{"compound": "reconstructed OH-terminated amorphous SiO2 after addition of HF at 0.7 per nm²", "system": "recoil ejection of Si(OH)2 from the surface, Si(OH)2 recoiling as a unit along the outward normal, bound to the surface by 2 Si–O bonds, its Si initially 2.52 Å below the uppermost atom, 1.45 nm² supercell at 0 K", "method": "DFT-r2SCAN", "remark": "a learned potential made the glass", "mean silicon-oxygen bond length to the surface before the kick [Å]": 1.63, "mean Si-O bond length within the group before the kick [Å]": 1.62, "mean O-H bond length within the group before the kick [Å]": 0.96, "net charge of the group from Bader analysis before the impulse [e]": 1.64, "pre-kick Bader charge of the kicked Si [e]": 3.22, "mean Bader charge on the bonded O neighbors before the kick [e]": -1.62}